First-principles data

At the PBE0-D3(BJ)//ωB97X-D3(BJ) level, the Re⁺ + Br⁻ ion-pair channel in gas-phase electron–ReBr collisions (remark: not checked against measurements; a ground state's spin is unsure) shows a thermochemical threshold energy at 0 K of 7.13 eV. At the ωB97M-V//ωB97X-D3(BJ) level, the gas-phase ion-pair formation e⁻ + tBuNHNH2 → NHtBu⁺ (rearranged) + NH2⁻ + e⁻ (parent molecule: tert-butylhydrazine) (remark: not checked against measurements) shows a thermochemical threshold energy at 0 K of 6.98 eV. At the r2SCAN-D4//ωB97X-D3(BJ) level, the gas-phase electron–RuO2(OH)2 collision process yielding the RuO(OH)2⁺ fragment ion, a neutral O atom and 2 free electrons (remark: not checked against measurements) shows a thermochemical threshold energy at 0 K of 13.61 eV. At the r2SCAN-D4//ωB97X-D3(BJ) level, the gas-phase dissociative electron attachment e⁻ + B(CH2tBu)Cl2 → BCl2 + CH2tBu⁻ (remark: not checked against measurements) shows a thermochemical threshold energy at 0 K of 4.05 eV. According to ωB97M-V//ωB97X-D3(BJ), the BCl(O2CH)⁻ + Cl dissociation channel of electron attachment to an isolated BCl2(O2CH) molecule (remark: not checked against measurements) has a thermochemical threshold energy at 0 K of 3.12 eV. According to B2GP-PLYP-D3(BJ)//ωB97X-D3(BJ), the gas-phase dissociative ionization e⁻ + CH2FBr → CH2F⁺ + Br + 2 e⁻ (remark: this method's mean absolute error is over its lab check's limit) has a thermochemical threshold energy at 0 K of 11.85 eV. According to r2SCAN-D4//ωB97X-D3(BJ), the electron-impact fragmentation of SiHCl3 gas into the cation SiCl3⁺ and the atomic anion H⁻ (remark: not checked against measurements) has a thermochemical threshold energy at 0 K of 10.97 eV. According to CCSD(T)//ωB97X-D3(BJ), the gas-phase ion-pair formation e⁻ + TiCl(OMe) → Ti(OMe)⁺ + Cl⁻ + e⁻ (remark: not checked against measurements) has a thermochemical threshold energy at 0 K of 7.92 eV. According to PBE0-D3(BJ)//ωB97X-D3(BJ), the gas-phase dissociative electron attachment e⁻ + TiF4(PMe3) → TiF4⁻ + PMe3 (remark: not checked against measurements) has a thermochemical threshold energy at 0 K of -0.85 eV. At the ωB97M-V//ωB97X-D3(BJ) level, electron-impact dissociative attachment of CFClBr2 gas forming CFBr2 and Cl⁻ (remark: not checked against measurements) shows a thermochemical threshold energy at 0 K of -0.35 eV. According to ωB97M-V//ωB97X-D3(BJ), the gas-phase dissociative electron attachment e⁻ + Si(vinyl)F3 → Si(vinyl)F2 + F⁻ (remark: not checked against measurements) has a thermochemical threshold energy at 0 K of 3.70 eV. According to ωB97M-V//ωB97X-D3(BJ), the gas-phase ion-pair formation e⁻ + Ru(MeCp)H → Ru(MeCp)⁺ + H⁻ + e⁻ (remark: not checked against measurements) has a thermochemical threshold energy at 0 K of 8.00 eV. At the ωB97M-V//ωB97X-D3(BJ) level, the gas-phase ion-pair formation e⁻ + Cu(acac)(CNMe) → Cu(acac)⁺ + CNMe⁻ (as loosely held pieces) + e⁻ (CNMe: methyl isocyanide, acac: acetylacetonato) (remark: not checked against measurements; the double hybrid and the other functionals disagree) shows a thermochemical threshold energy at 0 K of 9.63 eV. According to B2GP-PLYP-D3(BJ)//ωB97X-D3(BJ), the gas-phase ion-pair formation e⁻ + AlH2(NMe3) → AlH(NMe3)⁺ + H⁻ + e⁻ (remark: not checked against measurements) has a thermochemical threshold energy at 0 K of 8.09 eV. According to r2SCAN-D4//ωB97X-D3(BJ), the gas-phase dissociative ionization e⁻ + SiMe3(StBu) → SiMe3⁺ + StBu + 2 e⁻ (remark: not checked against measurements) has a thermochemical threshold energy at 0 K of 9.93 eV. According to ωB97M-V//ωB97X-D3(BJ), the electron-impact fragmentation of ZrOF gas into the cation ZrF⁺ and the atomic anion O⁻ (remark: not checked against measurements) has a thermochemical threshold energy at 0 K of 12.82 eV.